Computed values

Task: estimate the r2SCAN meta-GGA result for Ti4ZnBi2 in I4/mcm.
Answer: cell volume per atom 20.2 Å³/atom

Q: What does rev-vdW-DF2 give for rhombohedral NbMoS₄ in #160?
A: The enthalpy of formation is -1.03 eV atom⁻¹.

Q: What does r²SCAN+rVV10 give for tetragonal ordered Hg₀.₅Cd₀.₅Se in #115?
A: The cell volume per atom is 28.7 Å³/atom.

Task: estimate the r2SCAN meta-GGA result for rhombohedral Co₄GaGe₃ in #146.
Answer: compression modulus 172 GPa

Task: estimate the Boltzmann equation in r²SCAN result for orthorhombic MgSnAsP in #24.
Answer: r2SCAN BTE coherent share of κ_lat at room temperature 0.58 %, anisotropy factor κ_lat(max)/κ_lat(min) at room temperature from the BTE with the r2SCAN meta-GGA 1.08, worst-direction phonon thermal conductivity k_ph at room temperature (Boltzmann transport, r2SCAN) 12.81 W/m-K, average phonon linewidth-to-frequency ratio at room temperature from the Boltzmann transport equation with r2SCAN 0.79 % and average κ_L (r2SCAN, 300 K) 13.36 W/m-K

Q: What does r2SCAN meta-GGA give for hexagonal Cu₅Ge in #189?
A: The enthalpy of formation is 0.01 eV atom⁻¹.

Q: What does r2SCAN meta-GGA give for tetragonal Al₂SiTe in #122?
A: The high-frequency dielectric constant ε_∞ (r2SCAN) is 9.70.

Task: estimate the r2SCAN meta-GGA result for orthorhombic Ga₂AlN₃ in #44.
Answer: EPC constant λ at a p-type doping level of 0.1 holes/atom (r2SCAN) 0.24, r2SCAN ω_ln for hole doping of 0.1 per atom 37.7 meV, T_c (anisotropic, r2SCAN, 0.1 holes/atom) 0.0 K and r2SCAN T_c for p-type doping of 0.1 holes per atom 0.0 K

Q: What does HSE06 hybrid DFT give for tetragonal Na₄IrO₄ in #87?
A: The computed energy gap is 2.39 eV.

Task: estimate the HSE06+D3 result for AsN9 in P21/c.
Answer: computed energy gap 4.54 eV

Q: What does r2SCAN meta-GGA give for tetragonal Zr₅Zn₄ in #139?
A: The theoretical density is 6.96 g/cm^3, the energy above the convex hull of competing phases is 6 meV per atom, the crystal binding energy relative to isolated atoms is 4.10 eV atom⁻¹ and the total density of states (TDOS) at E_F is 0.40 per eV per atom.

Q: What does HSE06 hybrid DFT give for monoclinic Sc₂GeTe₄ in #12 (temperature: 300)?
A: The HSE06 κ_ph(300 K) along the crystallographic c axis from the Peierls–Boltzmann equation is 1.06 W/m-K.

Task: estimate the r²SCAN with the coupling to phonons result for tetragonal Ta₂Te in #129.
Answer: electronic heat capacity coefficient γ_el (r2SCAN functional) 15.86 mJ/(mol K²)

Task: estimate the AMSET without the carriers' screening of phonons (r²SCAN's bands fitted to HSE06's, with spin-orbit coupling) result for rhombohedral Ca₂AsI in #166.
Answer: POP share of the total electron scattering rate at 600 K (pure crystal) 98 %, n-type power factor anisotropy at 600 K (AMSET, best-axis peak over worst-axis value at the same doping) 1.1, peak n-type thermoelectric power factor S²σ at 600 K along the most favorable axis, from AMSET 9.4 μW/(cm K²), n-type electrical conductivity from AMSET at a carrier density of 10¹⁹ cm⁻³ and T = 600 K 19 S/cm and AMSET-calculated mobility at 600 K for an electron concentration of 10¹⁹ cm⁻³ 12 cm²/(V s)

Task: estimate the an independent-particle absorption spectrum (r²SCAN+rVV10, shifted to HSE06's gap) result for monoclinic AgMgInSe₃ in #8.
Answer: computed absorption onset relative to the band gap 0.17 eV, Δn at 589 nm 0.168 and refractive index at 589 nm 2.71

Q: What does r2SCAN meta-GGA give for Na2NdP5O15 in Cc?
A: The theoretical density is 3.29 g/cm^3 and the energy above the convex hull of competing phases is 34 meV per atom.

Q: What does perturbation theory (r²SCAN) give for BaSi2-type BaGe₂?
A: The AMSET input high-frequency relative permittivity is 12.0.

Task: estimate the r2SCAN meta-GGA result for cubic Sc₂AgHg in #225.
Answer: charge-current spin polarization P_j (majority spin positive) 0.00 %, smallest unscreened plasma frequency for any polarisation direction 4.57 eV, maximum plasma frequency over all directions 4.57 eV, ρ_0λ 11.9 10⁻¹⁶ Ω m², best-axis resistivity scaling figure of merit ρ_0 × λ 11.9 10⁻¹⁶ Ω m² and ρ_0λ along the worst transport axis 11.9 10⁻¹⁶ Ω m²

Q: What does HSEsol give for defect chalcopyrite CdAl₂Te₄?
A: The static k value is 9.4.

Task: estimate the r²SCAN+rVV10 result for a (211)-oriented tetragonal RbTl₂Sn₂ surface in #139.
Answer: surface energy γ 0.54 J m⁻²

Q: What does r2SCAN meta-GGA give for orthorhombic Co₄GeB in #62?
A: The cell volume per atom is 10.3 Å³/atom.

Task: estimate the HSE06 hybrid DFT result for rhombohedral CsSbF₆ in #148.
Answer: computed energy gap 7.45 eV

Task: estimate the r²SCAN+rVV10 result for rock-salt SrTe.
Answer: modulus of rigidity (G) 23 GPa and elastic modulus 58 GPa

Q: What does HSE06 hybrid DFT give for rhombohedral MnSnF₆ in #148 (remark: the magnetic order is undecided)?
A: The magnetic moment per atom is 0.00 Bohr magnetons per atom.